Computed values

When YNiRh₂Ga₄ (R-3m, rhombohedral) is calculated with r2SCAN, the Fermi-level density of states is 0.47 per eV per atom.